- tetragonal CdK2S4Sn (I-42m, #121): DFT (PBEsol) calculated direct gap Eg,dir 2.176 eV
- trigonal GaGeP (P3m1, #156), under +1.5% shear between [0001] and [11-20]: BLYP (remark: doubtful: the gap is so narrow that the bands may be crossed or inverted) calculated direct gap Eg,dir 0.021 eV